At the r²SCAN+rVV10 level, the (010) surface of Cd2HgSTe2 [Imm2] (6.7 Å film) shows a theoretical band gap of 1.02 eV.